{"formula": "TlHgF3", "sg": "R3c", "xc": "DD-r2SCANH with spin-orbit coupling", "calculated electronic band gap [eV]": 5.21}